Within PBEsol, RuCo2Ni2RhAl6 (Pmm2) is found to have an energy of mixing from RuCo2Ni3Al6 and RuCo2Rh3Al6 in the Pmm2 structure of 4.881 meV/atom, a Poisson's ratio (Hill average) of 0.276, a longitudinal speed of sound in a polycrystal of 6.865 km/s, a transverse speed of sound in a polycrystal of 3.816 km/s and an elastic Debye temperature of 551.0 K. RuCo2NiRh2Al6 (Pmm2) was studied in BLYP (remark: doubtful: it includes the strain energy of another functional's geometry), where its energy of mixing from RuCo2Ni3Al6 and RuCo2Rh3Al6 in the Pmm2 structure equals 6.315 meV/atom.